Computed values

Within HSE06 hybrid DFT, a (101̄0)-oriented surface of Ba3 Po1 Se2 (space group P3̄m1) (t_film = 12.3 Å) is found to have an ionization potential of 4.24 eV. A (112̄0)-oriented surface of C4 Hf1 Si2 Ta1 (space group P3m1) (t_film = 4.9 Å) was studied in rMS-RPBEl, where its density of states within about 0.2 eV of the Fermi level equals 0.154 states/eV per atom. Within HSE06 hybrid DFT, a (010)-oriented surface of P4 Pd1 Sr3 (space group Immm) (t_film = 13.6 Å) is found to have a theoretical band gap of 0.00 eV. Pt2 S1 Se7 Ti2 (space group P3m1) was studied in rev-vdW-DF2, where its density of states within about 0.4 eV of the Fermi level equals 0.348 states/eV per atom. Within r2SCAN+rVV10, the (110) surface of Ir4Co5 (space group I4/mmm) (11.0 Å film) is found to have a work function of 4.88 eV. A rhodium atom occupying a cobalt lattice site (Rh(Co)) (next to 9 Co and 3 Fe) in Co3 Fe2 Ni2 (space group R3m) (8.33% Rh substitution) was studied in r2SCAN+rVV10, where its density of states within about 0.4 eV of the Fermi level equals 0.883 states/eV per atom, its spin polarisation near the Fermi level equals -68.86 %, its net spin moment of the cell equals 49.42 μB and its largest spin moment on one atom equals 2.918 μB. Within HSE06 hybrid DFT, a neutral indium interstitial (Inᵢ) in Ga2 In2 S3 Te1 (space group Pm) (pure-element reservoirs, 32-atom supercell) (remark: doubtful: it includes the strain energy of another functional's geometry) is found to have a formation energy of 2.14 eV. Hf2 Ir1 O8 W1 (space group Cmmm) was studied in DFT (PBEsol) (remark: doubtful), where its largest spin moment on one atom equals 0.098 μB.